HfZnN2 [I-42d, tetragonal], neutral N vacancy (V_{N}), 32-atom supercell; r²SCAN; total spin magnetic moment of the cell 1 μB; largest single-site spin moment (m_max) 0.053 μB
BaMgAg [Pnma], (001) surface, 13.5 Å film; GGA-PBEsol; vacuum work function 2.32 eV
Sc3PTe [P21/m, monoclinic]; GGA-PBEsol; average DOS within approximately ±0.2 eV of the Fermi level 0.866 states/eV per atom; G_VRH 43.93 GPa; VRH Young's modulus 112.0 GPa; Poisson's ratio νH in the Hill approximation 0.275; polycrystalline longitudinal sound velocity 5.519 km/s; polycrystalline shear wave velocity 3.074 km/s
CuNiScMg (110) surface [F-43m, cubic], d_slab = 4.4 Å; HSE06 (remark: doubtful: it includes the strain energy of another functional's geometry); surface energy γ 1.21 J/m²
Cs5HBr4 [I4/mmm], (001) surface, 17.6 Å film; r²SCAN; computed smallest direct gap 3.383 eV
AlGa2Ru3 (100) surface [Cmmm, orthorhombic], d_slab = 4.2 Å; r2SCAN+SOC (remark: doubtful: it includes the strain energy of another functional's geometry); surface energy γ 2.19 J/m²
CdHg3Se3Te [R3m], neutral Se vacancy, 32-atom cell; HSE06; computed widest DOS gap near the Fermi level EF 1.036 eV; computed energy separation between the highest filled and lowest empty states 1.036 eV
KFeCl4 [P21/c], (001) surface, 9.7 Å film; HSEsol; valence band maximum below the vacuum level 8.57 eV
Ba2CN2Br2 [C2/m, monoclinic], substitutional Se impurity at the Br site (Se_{Br}), substitution level 1/8; PBEsol+D3; total spin magnetic moment of the cell 1 μB; largest single-site spin moment (m_max) 0.724 μB
ZnTi [P4/mmm, tetragonal], substitutional Hf impurity at the Ti site (Hf_{Ti}), substitution level 1/16; r²SCAN; substitution energy E_sub 0.16 eV
Mo4V3 [R-3, rhombohedral], neutral Mo antisite on the vanadium site (Mo_{V}), 28-atom supercell; r²SCAN; average DOS within approximately ±0.4 eV of the Fermi level 0.653 states/eV per atom
ordered HfSnS3.5Se0.5 [Pm, monoclinic], neutral Se antisite on the Sn site (Se_{Sn}) (next to 6 S), 24 atoms per supercell, pure elements as reference; GGA-PBEsol (remark: doubtful: it includes the strain energy of another functional's geometry); formation enthalpy 1.43 eV
SnScSr (100) surface [P4/nmm, tetragonal], d_slab = 4.8 Å; r²SCAN; mean distance to the closest neighbouring atom 3.037 Å; slab thickness d between the centres of the outermost atoms 2.833 Å; shortest interatomic distance 2.885 Å
ScNaCs2H6 (110) surface [Fm-3m, cubic], d_slab = 9.4 Å; LDA+SOC; valence band maximum below the vacuum level 5.05 eV
OsRbCsO4 [I-4, tetragonal], substitutional Ca impurity at the Rb site (Ca_{Rb}), substitution level 1/4; r2SCAN+D3(BJ); substitution energy E_sub -1.55 eV
ZnCo2Y2 [P4/mbm, tetragonal], substitutional Ag impurity at the Zn site (Ag_{Zn}), substitution level 1/6; r²SCAN; average DOS within approximately ±0.4 eV of the Fermi level 0.889 states/eV per atom
beta-Sr2SiO4 [P21/c], Hf substituting for Sr (8-fold site), 1 in 8; GGA-PBEsol; total spin magnetic moment of the cell 1.917 μB
C15 Al2Pu, neutral Al vacancy (V_{Al}), 24-atom supercell; TM (remark: doubtful: the cell isn't fully relaxed); total spin magnetic moment of the cell 10.67 μB; largest single-site spin moment (m_max) 5.223 μB
YCu4Ga6 [P-6m2], Cd substituting for Ga (12-fold site), 1 in 18; PET-MAD-S 1.6 (machine-learned potential); substitution energy E_sub 0.44 eV
ordered Cd0.75Zn0.25Te [Pm, monoclinic], neutral Cd antisite on the Zn site (Cd_{Zn}), 32 atoms per supercell, pure elements as reference; r²SCAN; formation enthalpy -0.09 eV
AgPt3Sc4 [R-3m, rhombohedral]; r²SCAN; average DOS within approximately ±0.4 eV of the Fermi level 0.630 states/eV per atom
ordered Mg0.25Cd0.5Zn0.25Se [P-42m, tetragonal], neutral Cd self-interstitial (Cd_{i}), 32 atoms per supercell, pure elements as reference; r2SCAN+SOC (remark: doubtful: it includes the strain energy of another functional's geometry); formation enthalpy 2.50 eV
Ni3Sb2As2 (010) surface [P21/c, monoclinic], d_slab = 12.7 Å; HSE06; computed band-gap energy 0.00 eV
Ca2Pb4TeSe3S2 [Pmm2]; HSE06; photon energy at which the absorption coefficient reaches 10 μm⁻¹ 2.214 eV; reflectance at 589 nm 34.37 %; refractive index n (λ = 589 nm) 3.795; k (589 nm) 0.372; refractive index n (λ = 193 nm) 1.560; k (193 nm) 1.887